Computed values

We ran r²SCAN on an O atom (bonded to 3 Ga and 1 Zn at 1.92 to 2.06 Å) in amorphous mixed oxide of indium, gallium and zinc in the atomic proportions 1:2:1 (melt-quench model no. 1, without defects) (remark: such values missed their lab check; a learned potential made the glass) and found that its NQCC C_Q for ¹⁷O is 2.91 MHz and its quadrupole asymmetry parameter η is 0.31.